We ran DFT (PBEsol) on perovskite BaTiO3 with 1 Sc for Ti and 1 F for O in 8 formula units (lowest arrangement found, stress-free, space group Cm, pseudocubic axes a ≤ b ≤ c) (remark: not checked against measurements) and found that its lattice parameter a is 3.992 angstrom, its unit-cell edge length b is 3.992 angstrom, its lattice parameter c is 4.054 angstrom, its volume per f.u. is 64.60 Å^3, its average bond angle at anions shared by neighboring octahedra is 172.9 degrees and its greatest deviation of any interaxial angle from 90° is 0.2 degrees.
When an ordered monolayer of the silanetriol C4H12O3Si (O-H* + R-Si(OH)3 → O-Si(OH)2R* + H2O, R = butyl) on Si(111), with one OH on each top Si atom (3.91 × 10¹⁴ molecules/cm², 2 per cell) is calculated with rev-vdW-DF2 (remark: this kind of calculation missed its lab check; such changes were mostly too negative; the silanes aren't cross-linked), the work function shift ΔΦ on coating (vacuum-level step, excluding band bending) is 0.36 eV.
When H interstitial defect in amorphous SnO2 (averaged over samples) is calculated with HISS (remark: a learned potential made the glass; the activation energy is too high, to judge by measurements on In-Ga-Zn oxides), the long-range migration barrier from the lowest-energy site, charge state +1 is 1.41 eV.
We ran LAK on r²SCAN geometries on an O atom (bonded to 2 In and 1 Ga at 2.04 to 2.22 Å) in amorphous In-Ga-O with In:Ga = 3:1 (defect-free, melt-quenched sample 8) (remark: such values missed their lab check; a learned potential made the glass) and found that its ¹⁷O NMR quadrupolar coupling parameter C_Q is 4.70 MHz.
When cubic Ru (space group No. 225) (uniaxial tension along [111] superimposed on a constant hydrostatic pressure of 8 GPa, other stress components relaxed, stress and strain relative to the hydrostatic state) is calculated with r2SCAN meta-GGA, the lowest phonon frequency at 2.5% tensile strain (small-supercell wavevectors, translational modes excluded, negative if imaginary) is 2.45 THz.
We ran BEEF-vdW on rev-vdW-DF2 geometries on an ordered monolayer of the amine C12H27N (R-NH2 → RNH2*, R = dodecyl) on bare Ag(111) surface (remark: not checked against measurements; a small difference, which magnifies errors; at one density or more, not every molecule is bonded to the surface) and found that its grafting energy per additional molecule between grafting densities of 4.63 and 5.56 nm⁻² (negative = favourable) is -1.6 eV.
When an O atom (bonded to 3 Ga at 1.87 to 1.95 Å) in amorphous Ga-Zn-O with Ga:Zn = 1:1 (defect-free, melt-quenched sample 5) is calculated with LAK on r²SCAN geometries (remark: such values missed their lab check; a learned potential made the glass), the ¹⁷O NMR quadrupolar coupling parameter C_Q is 5.38 MHz.
When the band of the antisymmetric Si-C stretch of CH3 bonded to Si (mixed with the Al-O stretch of OH bonded to two Al; rock of CH3 bonded to Si; 2 modes per cell) at the reacting site before the step O-SiMe3* + AlMe3 → O-AlMe2* + SiMe4 (earlier: SiMe3(NMe2) binds at O-H and loses NMe2 as HNMe2) on hydroxylated α-Al2O3(0001) slab bearing 15.3 bridging OH per square nanometer of surface (cell area 1.4 nm²) is calculated with DFT (PBEsol) (remark: not checked against measurements), the infrared band strength per cell for out-of-plane polarisation is 32 km/mol.
We ran r²SCAN+rVV10 on a capacitor at V = 0 (film: wurtzite Al0.86B0.14N (0001), both electrodes: VN (111) with N termination) (8 cation layers thick, ordered alloy with zigzag minority-cation chains, rock-salt VN strained to match the film, single domain) (remark: not checked against measurements; an electrode reconstructed; an interface reacted; sensitive to spin) and found that its D-field in the middle of the film is 137.4 μC/cm2.
When the (Y_Zr–Ga_Hf) defect complex in HfZrO4 (hafnium zirconium oxide) (space group No. 7) (polar orthorhombic phase, Hf and Zr in alternate (001) planes, charge -1, spin 1/2, about C1 symmetry, nucleus: Hf with 7 O at 2.03 to 2.29 Å, 2.29 Å from the atom with the most spin) is calculated with HSE06 hybrid DFT (remark: this charge is never the stable one; the isotropic part lacks core polarization), the hafnium-177 hyperfine interaction tensor eigenvalue closest to zero is -14.3 MHz, the hafnium-177 hyperfine interaction tensor eigenvalue with the middle absolute value is -15.1 MHz and the largest-magnitude principal value of the ¹⁷⁷Hf hyperfine tensor is -16.3 MHz.
When In replacing Al near the interface of an amorphous Al2O3 layer on amorphous InGaZnO4 (2.0 Å into the amorphous Al2O3 from interface 2, at a site bonded to 4 O, Fermi level at the VBM of amorphous InGaZnO4, against tetragonal In and fcc Al) is calculated with HISS (remark: one site in one model; a hybrid's energy for a metal is a doubtful reference; not checked against measurements), the formation energy (q = 0) is 5.19 eV.
When the (H_i–As_Si) defect complex in 4H-SiC (k-type Si site, M = 0 μB (q = +2), M = 1 μB (q = +1), metastable structure at q = +2) is calculated with DD-r²SCAN + one-dimensional multiphonon theory with HSE06 coupling (remark: one charge is never the lowest (negative U); the pair isn't bound at some charges; one vibration describes it poorly; such values missed their lab check badly, and real capture can be far faster), the direct multiphonon hole capture cross-section at 300 K, charge state +1 is 2.8e-19 cm².